Simulation summary

With HSE06 on r2SCAN geometries, we obtain for an O atom (bonded to 2 In and 2 Zn; 3.62 Å from the defect) at an O vacancy (charge 0; the missing O was bonded to 2 In, 1 Ga and 1 Zn; nearest metals In at 1.7 Å, In at 1.9 Å, Zn at 2.6 Å, Ga at 3.2 Å and Ga at 3.3 Å) in a-In–Ga–Zn–O with cation ratio In:Ga:Zn = 5:1:3 (remark: such values missed their lab check; a learned potential made the glass) a C_Q (e²qQ/h) of ¹⁷O of 2.95 MHz.
Calculations on an O atom (bonded to 1 In and 2 Ga; to 2 In and 2 Ga without the defect; 3.38 Å from the defect) at an O vacancy holding one H (charge +1; as H on metal; the missing O was bonded to 1 In and 2 Ga; nearest metals Ga at 1.8 Å, Ga at 2.2 Å, In at 3.3 Å, In at 3.4 Å and Ga at 3.5 Å) in a-In–Ga–Zn–O with cation ratio In:Ga:Zn = 1:2:1 with LAK on r2SCAN geometries (remark: such values missed their lab check; a learned potential made the glass) yield a C_Q (e²qQ/h) of ¹⁷O of 4.46 MHz.
With r2SCAN, we obtain for an O atom (bonded to 1 In and 3 Zn at 1.98 to 2.28 Å) in amorphous In-Zn oxide (In:Zn = 1:5) (defect-free, quenched sample 6) (remark: such values missed their lab check; a learned potential made the glass; the sign means little, as η is near 1) a C_Q (e²qQ/h) of ¹⁷O of 2.76 MHz and a quadrupolar asymmetry parameter ηQ of 0.97.
With HSE06 on r2SCAN geometries, we obtain for an O atom (bonded to 3 Ga; 3.00 Å from the defect) at interstitial H (charge -1; as H on metal; nearest metals In at 1.8 Å, In at 2.3 Å, In at 2.7 Å, In at 3.0 Å and Ga at 3.2 Å) in a-In–Ga–Zn–O with cation ratio In:Ga:Zn = 3:1:1 (remark: such values missed their lab check; a learned potential made the glass; usually not the lowest form at this charge) a C_Q (e²qQ/h) of ¹⁷O of 5.39 MHz.
With r2SCAN, we obtain for an O atom (bonded to 3 In and 1 Ga; 3.93 Å from the defect) at an O vacancy (charge 0; the missing O was bonded to 2 In and 1 Ga; nearest metals In at 1.7 Å, In at 1.9 Å, Ga at 2.0 Å, In at 3.6 Å and In at 3.8 Å) in amorphous indium gallium oxide with an atomic In:Ga ratio of 2:1 (remark: such values missed their lab check; a learned potential made the glass) a C_Q (e²qQ/h) of ¹⁷O of 2.08 MHz and a quadrupolar asymmetry parameter ηQ of 0.62.
Calculations on an O atom (bonded to 3 In and 1 Ga at 1.89 to 2.51 Å) in a-In–Ga–Zn–O with cation ratio In:Ga:Zn = 10:1:1 (sample 5, generated by quenching, no defect introduced) with r2SCAN (remark: such values missed their lab check; a learned potential made the glass) yield a C_Q (e²qQ/h) of ¹⁷O of -1.38 MHz and a quadrupolar asymmetry parameter ηQ of 0.53.
Calculations on an O atom (neighbours Ga at 1.77 Å (which has 4 O), Zn at 1.97 Å (3 O), Zn at 2.01 Å (5 O); 2.84 Å from the defect) at interstitial H (charge -1; as H on metal; nearest metals Zn at 1.7 Å, Zn at 1.7 Å, Zn at 3.2 Å, Ga at 3.3 Å and Ga at 3.3 Å) in amorphous Ga-Zn oxide (Ga:Zn = 1:1) with r2SCAN (remark: such values missed their lab check; a learned potential made the glass; usually not the lowest form at this charge; the sign means little, as η is near 1) yield a C_Q (e²qQ/h) of ¹⁷O of -3.33 MHz and a quadrupolar asymmetry parameter ηQ of 0.96.
With HSE06 on r2SCAN geometries, we obtain for an O atom (bonded to 1 In, 1 Ga and 1 Zn; 2.97 Å from the defect) at an O vacancy holding two H (charge +2; as one H on metal and a hydroxyl; the missing O was bonded to 1 In, 1 Ga and 2 Zn; nearest metals Zn at 2.0 Å, Zn at 2.0 Å, In at 2.2 Å, Ga at 2.4 Å and Zn at 3.4 Å) in a-In–Ga–Zn–O with cation ratio In:Ga:Zn = 1:1:2 (remark: such values missed their lab check; a learned potential made the glass) a C_Q (e²qQ/h) of ¹⁷O of 5.56 MHz.
Calculations on an O atom (bonded to 3 In; 3.07 Å from the defect) at interstitial H (charge -1; as H on metal; nearest metals In at 2.0 Å, In at 2.0 Å, Ga at 2.6 Å, Zn at 3.2 Å and In at 3.3 Å) in a-In–Ga–Zn–O with cation ratio In:Ga:Zn = 2:3:1 with r2SCAN (remark: such values missed their lab check; a learned potential made the glass; usually not the lowest form at this charge) yield a C_Q (e²qQ/h) of ¹⁷O of 5.78 MHz and a quadrupolar asymmetry parameter ηQ of 0.19.
With LAK on r2SCAN geometries, we obtain for an O atom (bonded to 3 In; 3.75 Å from the defect) at interstitial H (charge -1; as a hydroxyl; nearest metals In at 2.5 Å, In at 2.6 Å, In at 2.6 Å, In at 2.7 Å and In at 3.0 Å) in In2O3 (amorphous) (remark: such values missed their lab check; a learned potential made the glass; it may ionize in a larger cell; metals trap two of the electrons, and in HSE06 such forms are almost never as stable as charge +1; includes a lasting rearrangement of the glass) a C_Q (e²qQ/h) of ¹⁷O of 4.92 MHz.
Calculations on an O atom (bonded to 3 Zn; 2.98 Å from the defect) at interstitial H (charge +1; as a hydroxyl; nearest metals Zn at 2.5 Å, Ga at 2.5 Å, Zn at 2.6 Å, Zn at 2.9 Å and Zn at 3.1 Å) in amorphous gallium zinc oxide with an atomic Ga:Zn ratio of 1:2 with LAK on r2SCAN geometries (remark: such values missed their lab check; a learned potential made the glass) yield a C_Q (e²qQ/h) of ¹⁷O of 3.90 MHz.
Calculations on an O atom (bonded to 2 Ga and 1 Zn; 2.90 Å from the defect) at an O vacancy with one H 2.8 Å away (charge -1; as H on metal; the missing O was bonded to 2 Ga and 1 Zn; the metals nearest to the vacant site are Ga at 1.5 Å, Ga at 1.5 Å, Zn at 2.6 Å, Ga at 3.5 Å and Zn at 3.5 Å) in amorphous gallium zinc oxide with an atomic Ga:Zn ratio of 2:1 with HSE06 on r2SCAN geometries (remark: such values missed their lab check; a learned potential made the glass; metals trap two of the electrons) yield a C_Q (e²qQ/h) of ¹⁷O of 5.41 MHz.
Calculations on an O atom (bonded to 3 In; to 3 In and 1 Ga without the defect; 2.35 Å from the defect) at an O vacancy (charge +2; the missing O was bonded to 4 In; nearest metals In at 2.1 Å, In at 2.2 Å, In at 2.4 Å, In at 2.6 Å and In at 3.5 Å) in amorphous In-Ga oxide (In:Ga = 3:1) with HSE06 on r2SCAN geometries (remark: such values missed their lab check; a learned potential made the glass; the structure isn't a minimum in HSE06) yield a C_Q (e²qQ/h) of ¹⁷O of 3.88 MHz.
Calculations on an O atom (bonded to 3 In and 1 Zn; 3.31 Å from the defect) at an O vacancy with one H 2.3 Å away (charge -1; as H on metal; the missing O was bonded to 3 In and 1 Ga; the metals nearest to the vacant site are Ga at 1.8 Å, In at 2.1 Å, In at 2.3 Å, In at 2.7 Å and Zn at 3.0 Å) in a-In–Ga–Zn–O with cation ratio In:Ga:Zn = 3:1:2 with LAK on r2SCAN geometries (remark: such values missed their lab check; a learned potential made the glass; the structure isn't a minimum in HSE06; it may ionize in a larger cell; metals trap two of the electrons, and in HSE06 such forms are almost never as stable as charge +1) yield a C_Q (e²qQ/h) of ¹⁷O of 2.68 MHz.
With LAK on r2SCAN geometries, we obtain for an O atom (bonded to 1 Ga and 2 Zn; 2.75 Å from the defect) at an O vacancy holding one H (charge +1; as H on metal; the missing O was bonded to 1 Ga and 3 Zn; nearest metals Ga at 1.7 Å, Zn at 2.0 Å, Zn at 2.3 Å, Zn at 2.4 Å and Zn at 3.4 Å) in amorphous gallium zinc oxide with an atomic Ga:Zn ratio of 1:5 (remark: such values missed their lab check; a learned potential made the glass) a C_Q (e²qQ/h) of ¹⁷O of 4.59 MHz.
Calculations on an O atom (bonded to 1 In, 1 Ga and 2 Zn; to 1 Ga and 2 Zn without the defect; 3.30 Å from the defect) at interstitial H (charge -1; as a hydroxyl; nearest metals Ga at 2.4 Å, Ga at 2.5 Å, Zn at 2.5 Å, In at 2.7 Å and In at 2.7 Å) in a-In–Ga–Zn–O with cation ratio In:Ga:Zn = 3:2:1 with r2SCAN (remark: such values missed their lab check; a learned potential made the glass; it may ionize in a larger cell; metals trap two of the electrons, and in HSE06 such forms are almost never as stable as charge +1) yield a C_Q (e²qQ/h) of ¹⁷O of 2.60 MHz and a quadrupolar asymmetry parameter ηQ of 0.23.
With HSE06 on r2SCAN geometries, we obtain for an O atom (bonded to 2 In and 1 Zn; to 3 In and 1 Zn without the defect; 1.93 Å from the defect) at an O vacancy (charge +2; the missing O was bonded to 4 In and 1 Zn; nearest metals In at 2.3 Å, In at 2.3 Å, Zn at 2.4 Å, In at 2.4 Å and In at 2.5 Å) in amorphous indium zinc oxide with an atomic In:Zn ratio of 2:1 (remark: such values missed their lab check; a learned potential made the glass) a C_Q (e²qQ/h) of ¹⁷O of 4.83 MHz.
Calculations on an O atom (bonded to 2 In and 2 Ga at 1.88 to 2.33 Å) in amorphous indium gallium oxide with an atomic In:Ga ratio of 1:5 (sample 4, generated by quenching, no defect introduced) with r2SCAN (remark: such values missed their lab check; a learned potential made the glass; the sign means little, as η is near 1) yield a C_Q (e²qQ/h) of ¹⁷O of -2.33 MHz and a quadrupolar asymmetry parameter ηQ of 0.91.
With HSE06 on r2SCAN geometries, we obtain for an O atom (bonded to 4 Zn; 3.16 Å from the defect) at an O vacancy holding one H (charge -1; as H on metal; the missing O was bonded to 2 In and 1 Zn; nearest metals Zn at 1.9 Å, In at 2.1 Å, In at 2.2 Å, Zn at 2.6 Å and Zn at 2.9 Å) in amorphous In-Zn oxide (In:Zn = 1:3) (remark: such values missed their lab check; a learned potential made the glass; it may ionize in a larger cell; metals trap two of the electrons, and in HSE06 such forms are almost never as stable as charge +1; the sign means little, as η is near 1) a C_Q (e²qQ/h) of ¹⁷O of 2.02 MHz.
Calculations on an O atom (bonded to 2 In and 1 Zn; 3.33 Å from the defect) at interstitial H (charge -1; as a hydroxyl; nearest metals In at 2.5 Å, In at 2.5 Å, Zn at 2.9 Å, In at 2.9 Å and Zn at 3.0 Å) in amorphous In-Ga-Zn oxide (In:Ga:Zn = 2:1:3) with r2SCAN (remark: such values missed their lab check; a learned potential made the glass; metals trap two of the electrons, and in HSE06 such forms are almost never as stable as charge +1; includes a lasting rearrangement of the glass) yield a C_Q (e²qQ/h) of ¹⁷O of 4.32 MHz and a quadrupolar asymmetry parameter ηQ of 0.63.
With HSE06 on r2SCAN geometries, we obtain for an O atom (bonded to 2 In and 1 Ga; 3.44 Å from the defect) at interstitial H (charge -1; as a hydroxyl; nearest metals Zn at 2.5 Å, Zn at 2.6 Å, Ga at 2.7 Å, In at 2.7 Å and In at 2.8 Å) in a-In–Ga–Zn–O with cation ratio In:Ga:Zn = 5:1:6 (remark: such values missed their lab check; a learned potential made the glass; it may ionize in a larger cell; metals trap two of the electrons, and in HSE06 such forms are almost never as stable as charge +1; includes a lasting rearrangement of the glass) a C_Q (e²qQ/h) of ¹⁷O of 5.00 MHz.
Calculations on an O atom (bonded to 2 Ga and 1 Zn; 3.38 Å from the defect) at interstitial H (charge -1; as a hydroxyl; nearest metals Ga at 2.3 Å, Zn at 2.5 Å, Zn at 3.0 Å, In at 3.2 Å and Zn at 3.4 Å) in a-In–Ga–Zn–O with cation ratio In:Ga:Zn = 1:3:2 with HSE06 on r2SCAN geometries (remark: such values missed their lab check; a learned potential made the glass; metals trap two of the electrons, and in HSE06 such forms are almost never as stable as charge +1; the sign means little, as η is near 1) yield a C_Q (e²qQ/h) of ¹⁷O of 4.86 MHz.
With r2SCAN, we obtain for an O atom (bonded to 2 Ga and 1 Zn; 3.07 Å from the defect) at interstitial H (charge -1; as a hydroxyl; nearest metals Zn at 2.3 Å, Ga at 2.3 Å, In at 2.5 Å, Ga at 2.8 Å and Ga at 3.0 Å) in a-In–Ga–Zn–O with cation ratio In:Ga:Zn = 1:4:1 (remark: such values missed their lab check; a learned potential made the glass; metals trap two of the electrons, and in HSE06 such forms are almost never as stable as charge +1) a C_Q (e²qQ/h) of ¹⁷O of 6.27 MHz and a quadrupolar asymmetry parameter ηQ of 0.71.
With r2SCAN, we obtain for an O atom (bonded to 3 In and 1 Zn; 3.90 Å from the defect) at an O vacancy holding two H (charge 0; as two H on metals; the missing O was bonded to 3 In; nearest metals In at 1.8 Å, In at 2.2 Å, In at 2.3 Å, In at 3.1 Å and In at 3.3 Å) in amorphous In-Zn oxide (In:Zn = 5:1) (remark: such values missed their lab check; a learned potential made the glass; includes a lasting rearrangement of the glass) a C_Q (e²qQ/h) of ¹⁷O of -4.14 MHz and a quadrupolar asymmetry parameter ηQ of 0.60.